{"compound": "a free-standing (011) film of 8 cation layers cut from polar orthorhombic (Pca21) HfO2", "system": "polar axis c, with 1 H2O taken up on each face and 1 × (H⁺ taken off on the positive face and H⁺ added on the negative face) per 37 Å² cell", "method": "r2SCAN+rVV10", "remark": "not checked against measurements; sensitive to the arrangement of H; the k-mesh can miss a band edge", "bulk-based EA of the positively polarized surface [eV]": 2.48, "depth of the bulk conduction band minimum below the vacuum level of the negative polar face [eV]": 2.14}
{"compound": "a free-standing (001) film of 6 cation layers cut from monoclinic (P21/c) Hf0.5Zr0.5O2", "system": "Hf and Zr in alternate planes, with 1 H2O taken up on each face per 27 Å² cell", "method": "one-shot HSE06 on r2SCAN+rVV10 orbitals and geometries", "remark": "not checked against measurements; sensitive to the arrangement of H; the k-mesh can miss a band edge", "electron affinity (EA) from the bulk conduction band minimum, higher-vacuum-level face [eV]": 2.35, "EA (bulk band edge, lower-vacuum-level surface) [eV]": 2.25}
{"compound": "free-standing (111) slab of polar orthorhombic (Pca21) ZrO2 with 5 cation layers", "system": "polar axis: c, biaxial strain: +3%, adsorbates per 49 Å² cell: 1 OH⁻ (positive face) + 1 H⁺ (negative face)", "method": "r2SCAN+rVV10", "remark": "not checked against measurements; sensitive to the arrangement of H; the k-mesh can miss a band edge", "bulk-based EA of the positively polarized surface [eV]": 2.69, "depth of the bulk conduction band minimum below the vacuum level of the negative polar face [eV]": 1.90}
{"compound": "free-standing TiO2 in the rutile structure (P42/mnm, (101) slab, thickness = 6 cation layers)", "system": "2 by 1 cell, top and bottom faces each with 2 × (peroxidic O added) per 50 Å² cell", "method": "r2SCAN+rVV10", "remark": "not checked against measurements; the k-mesh can miss a band edge", "mean electron affinity χ of the two faces, referenced to the bulk conduction band minimum [eV]": 5.17}